Calculated properties

Au2Cu2In3Sn [P3m1] | r2SCAN+D3(BJ)-ATM+SOC (remark: doubtful: it includes the strain energy of another functional's geometry) | AuCuSn2–AuCuIn2 mixing energy (P-3m1 endmembers as reference): -5.109 meV per atom